DFT results

[HSE06+D3(BJ)] palladium platinum sulfide PdPtS₄ [P2/m] (remark: doubtful): theoretical VBM–CBM gap = 0.27 eV
[AM05] Mg₅ZnTe₂SSe₃ [P1]: theoretical VBM–CBM gap = 2.26 eV
[DFT (r2SCAN)] Cs₂NaAlBrF₅ [I4mm]: theoretical VBM–CBM gap = 5.02 eV
[hybrid DFT (HSE06)] silver scandium selenide AgScSe₂ [I4̄2d], in the unit cell of AgInSe₂: theoretical VBM–CBM gap = 2.64 eV